HCOOH adsorbed on the (211) face of iridium already covered with 1.6 cyclopentadienyl ligands per square nanometer, simulation cell of 1.82 nm² in the surface plane; rev-vdW-DF2; shortest bond from adsorbate O to surface Ir: 2.14 Å; longest O-C bond length within the adsorbate: 1.30 Å; C-H bond length within the adsorbate: 1.10 Å; O-H bond length within the adsorbate: 1.03 Å